Calculated properties

hexagonal K5Na (P63/mmc, #194) by r2SCAN → crystal density 0.84 g/cm^3, energy relative to competing phases 34 meV atom⁻¹, crystal binding energy relative to isolated atoms 0.85 eV per atom, Fermi-level density of states 0.79 per eV per atom
tetragonal Ba2H (P-4m2, #115) by r2SCAN+rVV10 → crystal density 3.71 g/cm^3, energy relative to competing phases 49 meV atom⁻¹, crystal binding energy relative to isolated atoms 2.54 eV per atom, Fermi-level density of states 0.84 per eV per atom
tetragonal La4Th (I4/mmm, #139) by r2SCAN+rVV10 → crystal density 7.51 g/cm^3, energy relative to competing phases 15 meV atom⁻¹, crystal binding energy relative to isolated atoms 4.64 eV per atom, Fermi-level density of states 1.41 per eV per atom
hexagonal Lu2CSb (P63/mmc, #194) by r2SCAN → crystal density 9.86 g/cm^3, energy relative to competing phases 31 meV atom⁻¹, crystal binding energy relative to isolated atoms 5.51 eV per atom, Fermi-level density of states 0.26 per eV per atom
cubic Sr2SnSe4 (Fd-3m, #227) by r2SCAN+rVV10 → crystal density 4.56 g/cm^3, energy relative to competing phases 154 meV atom⁻¹, crystal binding energy relative to isolated atoms 4.00 eV per atom
LaAu3In3Sn (Pmm2) by r2SCAN → crystal density 10.31 g/cm^3, crystal binding energy relative to isolated atoms 3.60 eV per atom, Fermi-level density of states 0.383 per eV per atom
Ti2H3 (P-4m2) by PBEsol → crystal density 4.04 g/cm^3, Fermi-level density of states 0.42 per eV per atom
hexagonal LaCl (lanthanum monochloride) (P63/mmc, #194) by r2SCAN+rVV10 → crystal density 5.56 g/cm^3, crystal binding energy relative to isolated atoms 4.62 eV per atom, Fermi-level density of states 0.613 per eV per atom
Ga6P5SCl (Pmn21) by r2SCAN+D4 → crystal density 3.88 g/cm^3, energy relative to competing phases 3 meV atom⁻¹
monoclinic Li3Mg4TaO8 (Cm, #8) by r2SCAN → crystal density 4.81 g/cm^3, energy relative to competing phases 38 meV atom⁻¹, crystal binding energy relative to isolated atoms 5.45 eV per atom
rhombohedral Ba2NCl (R-3m, #166) by r2SCAN → crystal density 4.84 g/cm^3, energy relative to competing phases -50 meV atom⁻¹, crystal binding energy relative to isolated atoms 4.12 eV per atom
monoclinic PbBrCl (lead bromochloride) (P21/m, #11) by r2SCAN → crystal density 5.64 g/cm^3, energy relative to competing phases 16 meV atom⁻¹
TlF (P4/nmm) by vdW-DF-cx → crystal density 8.86 g/cm^3, energy relative to competing phases -196 meV atom⁻¹; vs measured: TlF (Pbcm): density 8.23 g/cm³ (277 K)
trigonal MoCd4S2 (P3m1, #156) by r2SCAN+rVV10 → crystal density 7.20 g/cm^3, energy relative to competing phases 80 meV atom⁻¹, crystal binding energy relative to isolated atoms 2.87 eV per atom, Fermi-level density of states 0.39 per eV per atom
GdNi3B2 (P6/mmm) by r2SCAN → crystal density 8.82 g/cm^3, energy relative to competing phases 80 meV atom⁻¹, crystal binding energy relative to isolated atoms 5.48 eV per atom, Fermi-level density of states 0.56 per eV per atom
monoclinic Cs4PtAu3 (P2/m, #10) by r2SCAN+rVV10 → crystal density 7.29 g/cm^3, energy relative to competing phases 22 meV atom⁻¹, crystal binding energy relative to isolated atoms 2.85 eV per atom, Fermi-level density of states 0.42 per eV per atom